Zr<sub>2</sub>TeSe<sub>6</sub> in #12 was studied in PBEsol, where its Γ-point frequency of the computational cell's topmost phonon branch equals 244.0 cm^-1. Within PBEsol, cinnabar-type HgSe is found to have a Γ-point frequency of the computational cell's topmost phonon branch of 211.2 cm^-1. Within HSE06, SrAgPO4 in Cmcm is found to have a Γ-point frequency of the computational cell's topmost phonon branch of 1081 cm^-1. Zn<sub>2</sub>Ca<sub>3</sub>P<sub>4</sub> in #12 was studied in r2SCAN, where its Γ-point frequency of the computational cell's topmost phonon branch equals 429.3 cm^-1. Within r2SCAN, Al<sub>3</sub>Cu<sub>3</sub>SeS<sub>5</sub> in #157 is found to have a Γ-point frequency of the computational cell's topmost phonon branch of 519.6 cm^-1 and an excess enthalpy over a mechanical mixture of P3m1 CuAlSe<sub>2</sub> and P3m1 CuAlS<sub>2</sub> of 12.53 meV/atom. Al<sub>6</sub>Fe<sub>3</sub>Mn in #38 was studied in PET-OMat-S (machine-learned potential), where its Γ-point frequency of the computational cell's topmost phonon branch equals 401.0 cm^-1 and its excess enthalpy over a mechanical mixture of I4/mmm Fe<sub>2</sub>Al<sub>3</sub> and I4/mmm Mn<sub>2</sub>Al<sub>3</sub> equals 10.10 meV/atom. Within MACE-MPA-0+D3(BJ) (machine-learned potential), TaOI3 in C2/m is found to have a Γ-point frequency of the computational cell's topmost phonon branch of 271.7 cm^-1. RbCrTeS in Cm was studied in r2SCAN, where its Γ-point frequency of the computational cell's topmost phonon branch equals 293.8 cm^-1, its largest local spin magnetic moment μ<sub>spin</sub> equals 3.117 μB and its excess enthalpy over a mechanical mixture of R3m RbCrS<sub>2</sub> and R3m RbCrTe<sub>2</sub> equals 64.64 meV/atom. Within PBEsol, ordered BeTe<sub>0.75</sub>Se<sub>0.25</sub> in #38 is found to have a Γ-point frequency of the computational cell's topmost phonon branch of 527.3 cm^-1 and an excess enthalpy over a mechanical mixture of P42/mnm BeSe and P42/mnm BeTe of 24.05 meV/atom. FeF<sub>4</sub> in #65 (+1.5% strain along [100], no Poisson relaxation) was studied in r²SCAN+rVV10 (remark: not the ground state), where its Γ-point frequency of the computational cell's topmost phonon branch equals 793.1 cm^-1, its largest local spin magnetic moment μ<sub>spin</sub> equals 3.190 μB, its strain energy per atom equals 0.223 meV/atom and its uniaxial stress (+ tensile, − compressive) equals 0.278 GPa. Al₂Ga₂TeSSe₄ in #6 was studied in r²SCAN+D3(BJ), where its Γ-point frequency of the computational cell's topmost phonon branch equals 390.4 cm^-1 and its excess enthalpy over a mechanical mixture of R3m AlGaSSe<sub>2</sub> and R3m AlGaTeSe<sub>2</sub> equals 14.26 meV/atom. Within PBEsol, AgRbSe in #129 is found to have a Γ-point frequency of the computational cell's topmost phonon branch of 141.9 cm^-1. Within r2SCAN, ordered MgTe<sub>0.75</sub>Se<sub>0.25</sub> in #221 is found to have a Γ-point frequency of the computational cell's topmost phonon branch of 201.4 cm^-1 and an excess enthalpy over a mechanical mixture of Fm-3m MgSe and Fm-3m MgTe of 39.98 meV/atom. ZrBa<sub>6</sub>Se<sub>5</sub>S<sub>3</sub> in #42 was studied in r2SCAN, where its Γ-point frequency of the computational cell's topmost phonon branch equals 256.7 cm^-1 and its excess enthalpy over a mechanical mixture of Fm-3m Ba<sub>6</sub>ZrS<sub>8</sub> and Fm-3m Ba<sub>6</sub>ZrSe<sub>8</sub> equals 9.166 meV/atom. Al3GaC2O2 in Fmm2 was studied in r2SCAN, where its Γ-point frequency of the computational cell's topmost phonon branch equals 824.7 cm^-1 and its excess enthalpy over a mechanical mixture of P-4m2 Al<sub>2</sub>CO and P-4m2 Ga<sub>2</sub>CO equals -15.61 meV/atom. CuPt<sub>2</sub>Pd in #123 was studied in HISS, where its Γ-point frequency of the computational cell's topmost phonon branch equals 241.8 cm^-1. Within EAM (force field), Al<sub>3</sub>Ti in #194 is found to have a Γ-point frequency of the computational cell's topmost phonon branch of 288.1 cm^-1. HfScLuC<sub>2</sub> in #44 was studied in PET-MAD-S 1.6 (machine-learned potential), where its Γ-point frequency of the computational cell's topmost phonon branch equals 587.5 cm^-1 and its excess enthalpy over a mechanical mixture of Immm Sc<sub>2</sub>HfC<sub>2</sub> and Immm Lu<sub>2</sub>HfC<sub>2</sub> equals 6.971 meV/atom. Within r2SCAN, Ba<sub>3</sub>As<sub>2</sub> in #164 is found to have a Γ-point frequency of the computational cell's topmost phonon branch of 133.6 cm^-1. Within PBEsol, Zn<sub>2</sub>CdRbCsO<sub>4</sub> in #8 is found to have a Γ-point frequency of the computational cell's topmost phonon branch of 465.3 cm^-1. TiTeS in #8 was studied in r²SCAN+D3(BJ), where its Γ-point frequency of the computational cell's topmost phonon branch equals 375.2 cm^-1. Within r2SCAN, RaSe<sub>2</sub> in #15 is found to have a Γ-point frequency of the computational cell's topmost phonon branch of 246.6 cm^-1. SnIn<sub>2</sub>ZnN<sub>4</sub> in #25 was studied in r2SCAN, where its Γ-point frequency of the computational cell's topmost phonon branch equals 645.6 cm^-1. Sn<sub>2</sub>ZnMgAs<sub>4</sub> in #82 was studied in HSE06, where its Γ-point frequency of the computational cell's topmost phonon branch equals 302.9 cm^-1 and its excess enthalpy over a mechanical mixture of I-42d ZnSnAs<sub>2</sub> and I-42d MgSnAs<sub>2</sub> equals 6.424 meV/atom. Within PBEsol, GaPdZrLi in #119 is found to have a Γ-point frequency of the computational cell's topmost phonon branch of 408.8 cm^-1. RhZnInO<sub>4</sub> in #74 was studied in HSE06, where its Γ-point frequency of the computational cell's topmost phonon branch equals 636.5 cm^-1. wurtzite-stannite HgCu<sub>2</sub>GeS<sub>4</sub> in #31 was studied in PBEsol, where its Γ-point frequency of the computational cell's topmost phonon branch equals 380.0 cm^-1. GaCuTeS in #9 was studied in HSE06, where its Γ-point frequency of the computational cell's topmost phonon branch equals 328.1 cm^-1 and its excess enthalpy over a mechanical mixture of I-42d CuGaS<sub>2</sub> and I-42d CuGaTe<sub>2</sub> equals 38.89 meV/atom. AlNi in Cmmm was studied in EAM (force field), where its Γ-point frequency of the computational cell's topmost phonon branch equals 319.2 cm^-1. Bi<sub>2</sub>Ca<sub>2</sub>Sr<sub>3</sub>O<sub>2</sub> in #115 was studied in HSE06, where its Γ-point frequency of the computational cell's topmost phonon branch equals 406.4 cm^-1. Y<sub>3</sub>GeC in #221 was studied in PET-OMat-S (machine-learned potential), where its Γ-point frequency of the computational cell's topmost phonon branch equals 498.5 cm^-1. Nb<sub>2</sub>SrCa<sub>3</sub>O<sub>9</sub> in #164 was studied in PBEsol, where its Γ-point frequency of the computational cell's topmost phonon branch equals 872.0 cm^-1.